Computed values

DFT-r2SCAN gives tetragonal Co-Ir compound Co8Ir [I4/mmm] a reflectance dip wavelength of 410 nm.